[RPBE//r²SCAN+rVV10] bare Si(001)-(2×1) surface with rebonded SB steps, reaction Ge2H6(g) → Ge2H5* + H* (dissociative adsorption) at two neighbouring rebonded atoms at a step's foot (bare Si and bare Si), periodic surface cell, 4.73 nm² (remark: not checked against measurements; other bonds change too; the steps were kept buckled, though a level form with spins is lower in some methods): E_ads before reaction (negative = bound) = -0.05 eV
[HSE06-D3(BJ)//r²SCAN+rVV10] α-cristobalite SiO2(101) surface with a single-silanol density of 4.9 nm⁻², reaction O-H* + RuCpEt(CO)2 → O-Ru(C5H5)(CO)2* + C2H6 (first ligand exchange), periodic surface cell, 1.63 nm² (remark: not checked against measurements): E_ads before reaction (negative = bound) = -0.78 eV, overall reaction energy, from separated reactants to separated products = -0.72 eV, reaction energy from separated reactants to separated products, best site found = -0.80 eV, pre-desorption reaction energy, from separated reactants to adsorbed products = -0.95 eV, desorption energy of the gaseous product = 0.22 eV
[HSE06-D3(BJ)//r²SCAN+rVV10] Si(001)-(2×1):Cl with a single Ge atom directly beneath the reaction site, reaction GeH4(g) + Cl* → H* + GeH3Cl(g) (exchange with a surface group; the two bonds swap partners) at a surface Si atom, periodic surface cell, 2.36 nm² (remark: not checked against measurements): E_ads before reaction (negative = bound) = -0.17 eV, overall reaction energy, from separated reactants to separated products = 0.28 eV, pre-desorption reaction energy, from separated reactants to adsorbed products = 0.19 eV, desorption energy of the gaseous product = 0.10 eV